DFT results

formula; system; functional; remark; result
(2×1)-reconstructed Si(100) surface with each dimer atom capped by a single H; "band of the rock of CH3 bonded to C (mixed with the C-C stretch of CH3 bonded to C; the 3rd highest in wavenumber of 5 such; 5 modes per cell) at the reacting site after the step Si-H* + Mo(NtBu)2(NMe2)2 → Si-Mo(NtBu)2(NMe2)* + HNMe2, 1.2 nm² cell"; r2SCAN+rVV10; the product may have lower forms; relative contribution of the named vibration to the band 68 %
substitutional C at a top-layer Al site of the Al-terminated NiAl(100) surface; C relaxes off the site; RPBE on rescaled rev-vdW-DF2 geometries; "the same calculation in rev-vdW-DF2 missed its lab check on pure metals; the clean slab may be magnetic"; substitutional defect formation energy (μ_C from gaseous CH4 minus 2 H2, μ_Al from bulk solid Al) 2.91 eV
amorphous In-Zn-O with In:Zn = 1:3; "O atom (bonded to 1 In and 2 Zn; to 1 In and 3 Zn without the defect; 3.43 Å from the defect) at an O vacancy with one H 3.2 Å away (charge -1; as H on metal; the missing O was bonded to 4 Zn; the metals nearest to the vacant site are Zn at 1.5 Å, Zn at 1.6 Å, Zn at 2.0 Å, Zn at 2.7 Å and Zn at 3.2 Å)"; r2SCAN; "such values missed their lab check; a learned potential made the glass; it may ionize in a larger cell; metals trap two of the electrons, and in HSE06 such forms are almost never as stable as charge +1"; "¹⁷O quadrupole coupling C_Q (eQV_zz/h) 3.68 MHz; η_Q 0.55"
Ni on Si's site near the interface of pseudomorphic Si0.75Ge0.25 on Si(001); 1.9 Å into the Si from interface 1, at a site bonded to 4 Si; r2SCAN; one site in one model; "effective electron correlation energy, U_eff, of the defect in charge state +1 0.13 eV; effective electron correlation energy, U_eff, of the defect in charge state 0 0.42 eV; effective electron correlation energy, U_eff, of the defect in charge state -1 0.35 eV"